At the BEEF-vdW level, CaMg₅P₄ (space group P3̄m1, No. 164) shows a formation energy from the elements of -0.82 eV atom⁻¹. At the DFT-PBEsol level, ordered PbSe₀.₅Te₀.₅ (space group I4₁/amd, No. 141) shows a formation energy from the elements of -0.44 eV atom⁻¹. In the lab, Pd (fcc, Fm-3m) shows a mean surface energy of 2.1 J/m². According to EAM (force field), a (0001)-oriented surface of Pd (space group R3̄m, No. 166) (film 13.6 angstroms in thickness) has a surface energy γ of 1.21 J m⁻². According to PET-OMAD-S (machine-learned potential), the point defect Cd_Al (site 2 of 6) in GaAl₆NP₆ (space group Cm, No. 8) (1/18 substitution) has a substitutional energy of 1.81 eV. According to HISS+SOC, a (010) surface slab of Y₂ScRh₃ (~14 Å thick ({110} of the parent cubic lattice), outermost Rh replaced by Ir) has a work function of 3.48 eV. At the DFT-r2SCAN level, the point defect Pdᵢ (q = 0) in Pd₇SnSb₂ (space group I4/mmm, No. 139) (30-atom supercell) shows a density of states within about 0.4 eV of the Fermi energy of 0.367 states/eV per atom. At the r2SCAN+SOC level, BaSrPtGe (space group R3m, No. 160) shows a density of states within about 0.2 eV of the Fermi energy of 0.654 states/eV per atom and a mean Fermi velocity ⟨v_F⟩ of 2.996 10⁵ m/s. According to vdW-DF, Pt₃Cu₄ (space group R3m, No. 160) has a density of states within about 0.2 eV of the Fermi energy of 0.478 states/eV per atom.